Calculated properties

Calculations on Cu2HgSiSTe3 (Cm, no. 8) with BEEF-vdW yield a calculated E_LUMO − E_HOMO of 0.170 eV.

Calculations on a (101) thin film of tantalum diarsenide (≈10-Å-thick layer) with DFT-LDA yield a mean density of states in a window of roughly ±0.2 eV centred on E_F of 0.488 states/eV per atom.

With DFT-LDA, we obtain for the (10-11) surface of TiPt2Al4 (R-3m) (10.9 Å film) (remark: doubtful: it includes the strain energy of another functional's geometry) a surface energy γ of 2.0 J m⁻².

With GGA-PBEsol, we obtain for MoSi7C8 (P3m1, no. 156) a mean density of states in a window of roughly ±0.4 eV centred on E_F of 0.120 states/eV per atom.

Calculations on Sc3Ni2Cu3 (P-62m, no. 189) with r²SCAN yield a calculated electronic band gap of 0.0 eV.

Calculations on the (001) surface plane of Rh4Co (C2/m, no. 12) (5.6 Å thick film) with SOGGA yield a calculated electronic band gap of 0.0 eV.

Calculations on a neutral S vacancy (site 3 of 4) in NbSnPt2S8 (C2/m) (24-atom cell) with TM yield a mean density of states in a window of roughly ±0.4 eV centred on E_F of 0.324 states/eV per atom.

Calculations on LaRuCoB2 (I-4m2, no. 119) with GGA-PBEsol yield a mean density of states in a window of roughly ±0.4 eV centred on E_F of 0.483 states/eV per atom.

Calculations on selenium replacing tellurium (SeTe) in PdTeI (P4_2/mmc, no. 131) (1/8 substitution) with optPBE-vdW yield a ΔE_sub of 0.1 eV.

With r²SCAN, we obtain for the (001) surface of Ca2CdSb2 (Pnma) (8.7 Å film) a calculated minimum direct band gap of 0.719 eV.

With B1WC, we obtain for CsLaCdTe3 (Cmcm, no. 63) a calculated largest gap near E_F of 2.573 eV and a calculated E_LUMO − E_HOMO of 2.573 eV.

With GGA-PBEsol, we obtain for the (11-20) surface plane of Au2SnSb (R3m, no. 160) (6.2 Å thick film) a mean nearest-neighbour distance of 2.735 Å, a film thickness t from the outermost nuclear positions of 4.731 Å and a minimum interatomic distance of 2.712 Å.